Computed values

Q: What does the RPA on formation and cohesion (on PBEsol's orbitals) give for Co2LiGe (space group #225) (remark: from ferromagnetic hcp Co)?
A: The RPA energy of formation ΔEf is -0.19 eV per atom.

Task: estimate the r2SCAN meta-GGA result for manganese(II) fluoride (space group #227).
Answer: net magnetic moment μ 1.67 Bohr magnetons per atom

Q: What does r2SCAN+rVV10 give for Be3BC (space group #166)?
A: The formation energy per atom is -0.10 eV per atom.

Task: estimate the HSE06 hybrid DFT result for InAgSi2As4 (space group #82).
Answer: calculated direct gap Eg^dir 0.94 eV

Task: estimate the r2SCAN meta-GGA result for Pb2Y (space group #63).
Answer: formation energy per atom -0.51 eV per atom
In experiments on Pb2Y (phase not stated), the formation enthalpy is -111.7 kJ/mol (direct isoperibol calorimetry).

Q: What does DFT (PBE) give for RbCoO2 (space group R-3m)?
A: The D_calc is 5.93 g cm⁻³, the E_compound − E_competing phases is 221 meV/atom and the cohesive energy per atom is 4.00 eV per atom.
As measured, RbCoO2 (orthorhombic, Pbca) has a density of 4.46 g/cm³ (powder, directly measured, not X-ray density).

Task: estimate the r2SCAN+rVV10 result for Bi2AgScNa2 (space group #115).
Answer: formation energy per atom -0.45 eV per atom

Q: What does HSE06 hybrid DFT give for Rb2KHoF6 (space group Fm-3m) (remark: 4f levels left out)?
A: The calculated direct gap Eg^dir is 8.33 eV.

Task: estimate the r2SCAN+rVV10 result for SnHgK2 (space group #63).
Answer: D_calc 4.53 g cm⁻³, E_compound − E_competing phases -10 meV/atom and cohesive energy per atom 1.83 eV per atom

Task: estimate the DFT (PBE) result for Sr2As2Te (space group #139).
Answer: formation energy per atom -1.04 eV per atom

Task: estimate the PBE force theorem result for L12 triiron aluminide (space group #221) (transition: Curie).
Answer: Curie-Weiss temperature ΘCW from force-theorem exchange parameters 1755 K, width of the magnon spectrum from force-theorem calculations 533 meV and magnon stiffness calculated with the force theorem 513 meV Å²

Q: What does HSEsol give for Ag2CsAs (space group #141)?
A: The calculated direct gap Eg^dir is 1.39 eV and the D_calc is 5.13 g cm⁻³.

Task: estimate the HSE06 hybrid DFT result for cesium fluoride (space group #216).
Answer: calculated direct gap Eg^dir 6.88 eV

Q: What does r2SCAN meta-GGA give for AlPtLa (space group #129)?
A: The formation energy per atom is -1.09 eV per atom.

Q: What does r2SCAN+U give for Mn2NiCaO6 (space group #65)?
A: The D_calc is 4.97 g cm⁻³.

Task: estimate the r2SCAN+rVV10 result for GaCuLi2P2 (space group #122).
Answer: volume per atom 14.7 Å^3/atom

Task: estimate the r2SCAN+rVV10 result for manganese diantimonide (space group #96).
Answer: formation energy per atom 0.08 eV per atom

Task: estimate the r2SCAN meta-GGA result for Nb2LaRb2O7 (space group #63).
Answer: D_calc 5.54 g cm⁻³, E_compound − E_competing phases -30 meV/atom, cohesive energy per atom 6.10 eV per atom and Fermi-level density of states 0.10 per eV per atom

Task: estimate the r2SCAN+U result for K2CoSe2O6 (space group #166).
Answer: formation energy per atom -1.46 eV per atom

Task: estimate the r2SCAN+rVV10 result for SnBiBaCsTe5 (space group #36).
Answer: shear modulus G 9 GPa and Young's modulus of elasticity 23 GPa

Task: estimate the r2SCAN meta-GGA result for Cu2O5Se (space group #2).
Answer: largest local moment 0.66 Bohr magnetons and Js 0.12 T

Task: estimate the r2SCAN meta-GGA result for SnCo13La6 (space group #140).
Answer: formation energy per atom -0.13 eV per atom

Task: estimate the r2SCAN meta-GGA result for PtUGe (space group #109).
Answer: largest local moment 2.43 Bohr magnetons, Js 0.00 T, magnitude of the spin polarization at the Fermi level 0.0 % and energy gain of the FM state over the most stable alternative spin configuration -26 meV per magnetic atom

Q: What does r2SCAN meta-GGA give for ZnFeRbP2 (space group #66)?
A: The largest local moment is 2.90 Bohr magnetons, the Js is 0.00 T and the energy gain of the FM state over the most stable alternative spin configuration is -414.8 meV per magnetic atom.